DFT results

## clean adatom-covered Si(111)-(2×2) surface, reaction AsCl3(g) → AsCl2* + Cl* (dissociative adsorption; AsCl2 goes to the Si rest atom and Cl to the Si adatom) at an adatom and the nearest rest atom (bare Si and bare Si), slab model with a 1.54 nm² lateral cell
r2SCAN+rVV10 results
interatomic distance of the newly created As-Si bond in the reaction product: 2.44 Å
interatomic distance of the newly created Cl-Si bond in the reaction product: 2.07 Å